Calculated properties

Calculations on AlAg2Ti (Fm-3m, no. 225) with DFT (PBEsol) yield a volume of 16.1 A^3/atom.
With LDA+SOC, we obtain for UPdSn (P63/mmc) a magnetization M of 0.69 Bohr magnetons per atom.